LAK on r2SCAN geometries predicts that a Zn atom (bonded to 4 O; 3.30 Å from the defect) at interstitial H (charge -1; as H on metal; nearest metals Ga at 1.6 Å, Zn at 1.8 Å, Zn at 2.9 Å, Zn at 3.2 Å and Zn at 3.3 Å) in InGaZnO4 in the amorphous state (remark: such values missed their lab check; a learned potential made the glass; the structure isn't a minimum in HSE06; usually not the lowest form at this charge; the sign means little, as η is near 1) has a quadrupole coupling C_Q of ⁶⁷Zn of 14.3 MHz. LAK on r2SCAN geometries predicts that a Zn atom (bonded to 4 O; 3.35 Å from the defect) at interstitial H (charge -1; as H on metal; nearest metals Zn at 1.6 Å, Zn at 1.8 Å, Zn at 1.8 Å, Zn at 2.5 Å and Zn at 3.3 Å) in amorphous In-Zn-O with In:Zn = 1:3 (remark: such values missed their lab check; a learned potential made the glass; usually not the lowest form at this charge) has a quadrupole coupling C_Q of ⁶⁷Zn of -17.8 MHz.